{"compound": "LiFePb₂O₆", "system": "(010) slab, around 8 Å in thickness, indices relative to the ordered structure's axes", "method": "HSE", "remark": "not the ground state", "maximum atom-resolved spin moment [μ_B]": 3.466}
{"compound": "hexagonal gadolinium indate", "method": "r²SCAN", "ΔEf [eV per atom]": -2.79}
{"compound": "rock-salt indium arsenide", "system": "point defect Ge_{As}, 1/16 substitution", "method": "r²SCAN", "lattice constant a [Å]": 5.690, "avg. dopant–NN distance (6 neighbors) [Å]": 2.891, "ΔV_atom/V_atom [%]": 0.312}
{"compound": "La2Pt4NiGa3", "space_group": "C222", "method": "rev-vdW-DF2", "electronic density of states near the Fermi level (within about 0.4 eV) [states/eV per atom]": 0.643}
{"compound": "orthorhombic CaPdAg", "space_group": "Imma", "method": "HSE", "V/N [Å3/atom]": 20.6}
{"compound": "triclinic Zr₂Mo₂C₃", "space_group": "P1̄", "method": "r²SCAN", "electronic density of states near the Fermi level (within about 0.4 eV) [states/eV per atom]": 0.436}
{"compound": "hexagonal TaMoS₄", "space_group": "P6̄m2", "system": "point defect I_{S} (next to 3 Mo), 1/16 substitution", "method": "optB88-vdW", "substitution energy E_sub [eV]": 1.50}
{"compound": "cubic Y₂ZnIn", "space_group": "Fm3̄m", "method": "TM", "electronic density of states near the Fermi level (within about 0.2 eV) [states/eV per atom]": 0.690, "average electron speed at the Fermi level [10⁵ m/s]": 3.403}
{"compound": "(100)-oriented tetragonal LaIrGe₂Si surface", "space_group": "I4mm", "system": "8.8 Å thick", "method": "GGA-PBEsol", "electronic density of states near the Fermi level (within about 0.2 eV) [states/eV per atom]": 0.522}
{"compound": "monoclinic Ga₂SSeTe", "space_group": "Cm", "method": "r2SCAN+D3(BJ)-ATM+SOC", "remark": "doubtful: it includes the strain energy of another functional's geometry", "ΔEf [eV per atom]": -0.61}
{"compound": "La2ZnPtO6", "space_group": "P21/c", "system": "(010) surface, 8.6 Å film", "method": "r2SCAN+D3(BJ)", "E_vac − E_VBM [eV]": 5.37}
{"compound": "monoclinic ZnCdHg₂S₃Se", "space_group": "Pm", "method": "HSE", "remark": "doubtful", "mh* (harmonic average over directions) [m_0]": 0.274}
{"compound": "Li3As", "space_group": "P63/mmc", "system": "(0001) surface, 3.9 Å film", "method": "TASK", "E_vac − E_VBM [eV]": 2.59}
{"compound": "GdVO4", "space_group": "I41/amd", "system": "Y substituting for Gd, 1 in 6", "method": "r2SCANh", "theoretical largest Eg near the Fermi energy [eV]": 4.226, "theoretical occupied-unoccupied gap [eV]": 4.226, "net spin magnetisation per cell [μ_B]": 35, "maximum atom-resolved spin moment [μ_B]": 6.950}
{"compound": "Sc2MnNiO6", "space_group": "P21/c", "system": "(010) surface, 5.3 Å film", "method": "PBEsol+U", "remark": "not the ground state", "theoretical band-gap energy [eV]": 1.27}
{"compound": "orthorhombic ZnInPO", "space_group": "Pmc2₁", "method": "GGA-PBEsol", "ΔEf [eV per atom]": -0.73}